DFT results

TiNbCN in I41md by r²SCAN => electronic density of states near the Fermi level (within about 0.2 eV) 0.331 states/eV per atom
L10 NiCo in No. 123, (1 1 0)-oriented surface, 5.1 Å thick film by TM => electronic density of states near the Fermi level (within about 0.2 eV) 1.140 states/eV per atom, spin polarization near the Fermi level -73.27 %, largest single-site spin moment (m_max) 1.993 μB
cubic CuNiScMg in No. 216, (1 1 0)-oriented surface, 4.4 Å thick film by HSEsol => electronic density of states near the Fermi level (within about 0.2 eV) 0.632 states/eV per atom
rhombohedral AuBa3 in No. 166, (11-20)-oriented surface, 9.2 Å thick film by r2SCAN+D4+SOC => electronic density of states near the Fermi level (within about 0.2 eV) 1.394 states/eV per atom
orthorhombic Ge5Si3C2 in No. 44 by LDA => electronic density of states near the Fermi level (within about 0.2 eV) 0.091 states/eV per atom
tetragonal AlFe5V4 in No. 123, (1 1 0)-oriented surface, 8.0 Å thick film by r²SCAN (remark: doubtful) => electronic density of states near the Fermi level (within about 0.2 eV) 0.865 states/eV per atom, spin polarization near the Fermi level -15.73 %, largest single-site spin moment (m_max) 2.644 μB
D019 Ir3W, (10-10)-oriented surface, 14.3 Å thick film by r²SCAN (remark: doubtful) => electronic density of states near the Fermi level (within about 0.2 eV) 0.677 states/eV per atom
Sc3S2 in R-3m, (11-20) surface, 5.3 Å film by HSE => electronic density of states near the Fermi level (within about 0.2 eV) 0.705 states/eV per atom